- amorphous InGaZnO4 (cooled at 270 K/ps), O atom (bonded to 1 In, 1 Ga and 2 Zn; 3.61 Å from the defect) at an O vacancy holding one H (charge -1; as H on metal; the missing O was bonded to 1 In, 1 Ga and 2 Zn; nearest metals Ga at 1.9 Å, Zn at 2.4 Å, Zn at 2.5 Å, In at 2.9 Å and Ga at 3.4 Å): DFT-r2SCAN (remark: not checked against measurements; a learned potential made the glass; it may ionize in a larger cell; metals trap two of the electrons, and in HSE06 such forms are almost never as stable as charge +1; without the cell's charged background, about 0.2 eV higher per unit of positive charge; with the core hole its sign may differ) O 1s XPS binding energy shift (initial-state approximation) referenced to the mean of all O sites in the defect-free film 0.35 eV, O 1s binding energy shift in the initial-state approximation, relative to the same atom without the defect 0.08 eV